Calculated properties

r2SCAN predicts that AgP8I (Pc) has a formation energy per atom of -0.03 eV per atom.

r2SCAN+rVV10 gives RbNaMg$_{3}$Te$_{4}$ (P2) a formation energy per atom of -1.06 eV per atom.

r2SCAN gives LiCu2VO4 (P-42m) a formation energy per atom of -1.74 eV per atom.

r2SCAN predicts that MgTi$_{4}$N$_{5}$ (Immm) has a formation energy per atom of -1.80 eV per atom.